Hf4AlGe [P4/mcc]; r2SCAN; volume-normalized absorption cross section of a small nanosphere in water (400–700 nm): 15 μm²/μm³; volume-normalized absorption cross section of a small nanosphere in water (700–1350 nm): 6.3 μm²/μm³
La2 Pt9 Y1 [R-3m]; r2SCAN; volume-normalized absorption cross section of a small nanosphere in water (400–700 nm): 14 μm²/μm³; volume-normalized absorption cross section of a small nanosphere in water (700–1350 nm): 4.4 μm²/μm³
Mg4Pd2GeSi [P-6m2]; r2SCAN; volume-normalized absorption cross section of a small nanosphere in water (400–700 nm): 15 μm²/μm³; volume-normalized absorption cross section of a small nanosphere in water (700–1350 nm): 5.1 μm²/μm³
Al1 Au1 Mo1 Ti1 [Pmmm]; r2SCAN; volume-normalized absorption cross section of a small nanosphere in water (400–700 nm): 12 μm²/μm³; volume-normalized absorption cross section of a small nanosphere in water (700–1350 nm): 4.2 μm²/μm³
Cr2 La1 P2 [I4/mmm]; r2SCAN; volume-normalized absorption cross section of a small nanosphere in water (400–700 nm): 16 μm²/μm³; volume-normalized absorption cross section of a small nanosphere in water (700–1350 nm): 6.3 μm²/μm³
Sc4Ge2C [I4/mmm]; r2SCAN; volume-normalized absorption cross section of a small nanosphere in water (400–700 nm): 14 μm²/μm³; volume-normalized absorption cross section of a small nanosphere in water (700–1350 nm): 4.2 μm²/μm³
Mg4 N8 Nb1 Ta3 [R-3m]; r2SCAN; volume-normalized absorption cross section of a small nanosphere in water (400–700 nm): 20 μm²/μm³; volume-normalized absorption cross section of a small nanosphere in water (700–1350 nm): 7.3 μm²/μm³
B1 Ni4 Zr1 [P6/mmm]; r2SCAN; volume-normalized absorption cross section of a small nanosphere in water (400–700 nm): 17 μm²/μm³; volume-normalized absorption cross section of a small nanosphere in water (700–1350 nm): 3.5 μm²/μm³
La2 O1 Sc2 Si2 [I4/mmm]; r2SCAN; volume-normalized absorption cross section of a small nanosphere in water (400–700 nm): 16 μm²/μm³; volume-normalized absorption cross section of a small nanosphere in water (700–1350 nm): 5.7 μm²/μm³
C1 N3 Ti4 [P2/c]; r2SCAN; volume-normalized absorption cross section of a small nanosphere in water (400–700 nm): 28 μm²/μm³; volume-normalized absorption cross section of a small nanosphere in water (700–1350 nm): 4.3 μm²/μm³
Ag5 Au2 Ga2 [C2/m]; r2SCAN; volume-normalized absorption cross section of a small nanosphere in water (400–700 nm): 25 μm²/μm³; volume-normalized absorption cross section of a small nanosphere in water (700–1350 nm): 2.4 μm²/μm³
Ca2 Cu3 Ga4 Ir1 [P-4m2]; r2SCAN; volume-normalized absorption cross section of a small nanosphere in water (400–700 nm): 24 μm²/μm³; volume-normalized absorption cross section of a small nanosphere in water (700–1350 nm): 3.6 μm²/μm³
Bi2 La1 Mg2 [P-3m1]; r2SCAN+rVV10; volume-normalized absorption cross section of a small nanosphere in water (400–700 nm): 10 μm²/μm³; volume-normalized absorption cross section of a small nanosphere in water (700–1350 nm): 7.2 μm²/μm³
Al2 Nb1 Ru3 [P4/mmm]; r2SCAN; volume-normalized absorption cross section of a small nanosphere in water (400–700 nm): 8.5 μm²/μm³; volume-normalized absorption cross section of a small nanosphere in water (700–1350 nm): 5.6 μm²/μm³
Ca2 In1 Sn1 [Fm-3m]; r2SCAN; volume-normalized absorption cross section of a small nanosphere in water (400–700 nm): 27 μm²/μm³; volume-normalized absorption cross section of a small nanosphere in water (700–1350 nm): 5.3 μm²/μm³
Al1 Au2 Hf2 [Cmmm]; r2SCAN; volume-normalized absorption cross section of a small nanosphere in water (400–700 nm): 17 μm²/μm³; volume-normalized absorption cross section of a small nanosphere in water (700–1350 nm): 5.8 μm²/μm³